Calculated properties

orthorhombic Sn4In2NiLu2 (Cmmm), (010) surface plane, NM calculation / r2SCAN meta-GGA / γ_surf: 0.82 J m-2
tetragonal Cr5Si3, (211) surface plane / r2SCAN meta-GGA / γ_surf: 1.92 J m-2
monoclinic Mo2Ba4LiN7 (P2/c), (100) surface plane / r2SCAN meta-GGA (remark: may be polar) / γ_surf: 0.84 J m-2
orthorhombic GaNbGe (Fdd2), (111) surface plane / r2SCAN meta-GGA / γ_surf: 1.59 J m-2
tetragonal TiNdLiO4 (P4/nmm), (001) surface plane / r2SCAN meta-GGA / γ_surf: 1.02 J m-2
monoclinic In8Sc7LaSe16 (C2/m), (12-1) surface plane / r2SCAN meta-GGA / γ_surf: 0.35 J m-2
tetragonal Tb5PbTe4 (I4/m), (001) surface plane / r²SCAN+rVV10 / γ_surf: 0.63 J m-2
hexagonal AlBeLa3S7 (P6_3), (0001) surface plane / r2SCAN meta-GGA / γ_surf: 0.61 J m-2
WPt2 (Immm), (110) surface / r2SCAN meta-GGA / γ_surf: 2.21 J m-2
trigonal Zr3HfN2 (P-3m1), (0001) surface plane / r2SCAN meta-GGA / γ_surf: 2.01 J m-2
Ru4AlGe3 (R3), (3-2-12) surface / r2SCAN meta-GGA / γ_surf: 2.19 J m-2
tetragonal CoSrLi2O4 (I-42m), (110) surface plane / r2SCAN meta-GGA (remark: may be polar) / γ_surf: 1.04 J m-2
triclinic Al7Gd8SbO24 (P-1), (02-1) surface plane / r2SCAN meta-GGA / γ_surf: 1.20 J m-2
TaNb5C4 (C2/m), (100) surface / r2SCAN meta-GGA / γ_surf: 2.24 J m-2
Na2FeF5 (C2/c), (10-1) surface / r2SCAN meta-GGA / γ_surf: 0.43 J m-2
tetragonal BiZnBaAs (I4/mmm), (101) surface plane / r²SCAN+rVV10 / γ_surf: 0.63 J m-2